- La3Pt2Cu4 (C2/m), (001) surface, 8.0 Å film: BEEF-vdW electronic DOS in a window of about ±0.2 eV centered on the Fermi energy 0.731 states/eV per atom
- rhombohedral PdNiCu2 (11-20) (R-3m), 3.9 Å thick film: HSEsol electronic DOS in a window of about ±0.2 eV centered on the Fermi energy 0.276 states/eV per atom, degree of spin polarisation around EF 16.05 %, maximum local spin moment 0.918 Bohr magnetons
- W3GeSi5, (110) slab, thickness of about 9 Å, with substitution of the outermost Ge by Sn: DFT (PBEsol) electronic DOS in a window of about ±0.2 eV centered on the Fermi energy 0.518 states/eV per atom
- Y8InSe4 (I4/m), (101) surface, 3.8 Å film: DFT (PBEsol) electronic DOS in a window of about ±0.2 eV centered on the Fermi energy 1.513 states/eV per atom
- Zr2InAl (Pmmm), (110) surface, 7.5 Å film: SG4 electronic DOS in a window of about ±0.2 eV centered on the Fermi energy 0.999 states/eV per atom
- orthorhombic LaCoGe2 (001) (Cmcm), 12.6 Å thick film: HISS electronic DOS in a window of about ±0.2 eV centered on the Fermi energy 0.364 states/eV per atom
- monoclinic Ag3Al5 (010) (Cm), 7.3 Å thick film: BEEF-vdW electronic DOS in a window of about ±0.2 eV centered on the Fermi energy 0.398 states/eV per atom
- tetragonal LaNiGe3 (100) (I4mm), 6.6 Å thick film: HISS electronic DOS in a window of about ±0.2 eV centered on the Fermi energy 0.346 states/eV per atom
- tetragonal FeCu2Al4 (I4/mmm): r²SCAN+rVV10 electronic DOS in a window of about ±0.2 eV centered on the Fermi energy 0.455 states/eV per atom
- hexagonal Sr2PdGa3 (11-20) (P-6m2), 8.7 Å thick film: hybrid DFT (HSE06) electronic DOS in a window of about ±0.2 eV centered on the Fermi energy 0.455 states/eV per atom
- tetragonal ZrNb2N (P4/nmm): WC electronic DOS in a window of about ±0.2 eV centered on the Fermi energy 0.740 states/eV per atom
- NbV2 (P63/mmc), (10-10) surface, 4.4 Å film: r²SCAN+SOC electronic DOS in a window of about ±0.2 eV centered on the Fermi energy 1.634 states/eV per atom
- MoSn2O6 (P42/mnm), (001) surface, 19.4 Å film: DFT-LDA electronic DOS in a window of about ±0.2 eV centered on the Fermi energy 0.244 states/eV per atom, degree of spin polarisation around EF 13.26 %, maximum local spin moment 0.898 Bohr magnetons
- tetragonal UCoP2 (100) (P4/nmm), 5.5 Å thick film: DFT-LDA electronic DOS in a window of about ±0.2 eV centered on the Fermi energy 1.871 states/eV per atom, degree of spin polarisation around EF 59.09 %, maximum local spin moment 1.744 Bohr magnetons
- LaRu2NiGa4 (R-3m): HSE12s electronic DOS in a window of about ±0.2 eV centered on the Fermi energy 0.418 states/eV per atom
- orthorhombic TaMoSi (010) (Ima2), 12.0 Å thick film: DFT (r2SCAN) electronic DOS in a window of about ±0.2 eV centered on the Fermi energy 0.736 states/eV per atom
- tetragonal Ca4ZnAl (110) (P4/mmm), 10.4 Å thick film: DFT-LDA (remark: doubtful) electronic DOS in a window of about ±0.2 eV centered on the Fermi energy 0.891 states/eV per atom
- monoclinic Ca3Ni2Ga3 (010) (C2/m), 8.2 Å thick film: hybrid DFT (HSE06) electronic DOS in a window of about ±0.2 eV centered on the Fermi energy 0.358 states/eV per atom
- tetragonal cesium superoxide (I4/mmm): rev-vdW-DF2 electronic DOS in a window of about ±0.2 eV centered on the Fermi energy 2.277 states/eV per atom, average Fermi velocity 0.951 10⁵ m/s
- orthorhombic TaMoO4 (Cmmm): HISS electronic DOS in a window of about ±0.2 eV centered on the Fermi energy 0.286 states/eV per atom
- orthorhombic Au5Cu (010) (Amm2), 5.7 Å thick film: DFT (r2SCAN) electronic DOS in a window of about ±0.2 eV centered on the Fermi energy 0.237 states/eV per atom
- Mg2Au2Ag (P4/mbm): DFT (PBEsol) electronic DOS in a window of about ±0.2 eV centered on the Fermi energy 0.321 states/eV per atom
- rhombohedral IrCu3 (11-20) (R-3m), 6.5 Å thick film: DFT (PBEsol) electronic DOS in a window of about ±0.2 eV centered on the Fermi energy 0.804 states/eV per atom
- RhAuIn4 (P4/mmm): BLYP electronic DOS in a window of about ±0.2 eV centered on the Fermi energy 0.473 states/eV per atom
- trigonal Pt8Ag (0001) (P-31m), 13.6 Å thick film: DFT-LDA (remark: doubtful) electronic DOS in a window of about ±0.2 eV centered on the Fermi energy 1.657 states/eV per atom
- orthorhombic Hf4TiC2N3 (Immm): TM electronic DOS in a window of about ±0.2 eV centered on the Fermi energy 0.317 states/eV per atom
- trigonal YScCu2Ga2 (11-20) (P-3m1), 4.2 Å thick film: DFT (PBEsol) electronic DOS in a window of about ±0.2 eV centered on the Fermi energy 1.040 states/eV per atom
- Y2RhZn6 (P-3m1): DFT-LDA electronic DOS in a window of about ±0.2 eV centered on the Fermi energy 0.611 states/eV per atom
- tetragonal CaY4Pt5 (101) (P4/mmm), 10.2 Å thick film: DFT (r2SCAN) electronic DOS in a window of about ±0.2 eV centered on the Fermi energy 0.541 states/eV per atom
- tetragonal Ti2NbIn (110) (P4/mmm), 9.4 Å thick film: MS1 electronic DOS in a window of about ±0.2 eV centered on the Fermi energy 1.255 states/eV per atom
- hexagonal CaAu2In (10-10) (P63/mmc), 4.1 Å thick film: hybrid DFT (HSE06) electronic DOS in a window of about ±0.2 eV centered on the Fermi energy 0.307 states/eV per atom
- orthorhombic In3Se2 (Fdd2): DFT (r2SCAN) electronic DOS in a window of about ±0.2 eV centered on the Fermi energy 0.172 states/eV per atom